Simulation summary

r²SCAN+rVV10 predicts that the band of the Si-O stretch of OH bonded to Si (3 modes per cell) at the reacting site after the step Si-O-H* + HfCl4 → Si-O-HfCl3* + HCl (earlier: SiCl4 binds at O-H and loses Cl as HCl, then H2O replaces the grafted group's Cl with OH, releasing HCl (three times)) on (101)-oriented alpha-cristobalite SiO2 with 4.9 Q3 Si-OH surface sites per nm² (1.6 nm² surface cell) (remark: such values missed their lab check in r2SCAN+rVV10; the product may have lower forms) has a harmonic wavenumber of the lowest mode in the band of 906 cm-1, a harmonic wave number of the uppermost mode in the band of 943 cm-1, a harmonic wavenumber for polarization perpendicular to the surface of 931 cm-1 and a harmonic vibrational wavenumber for polarisation in the surface plane of 910 cm-1.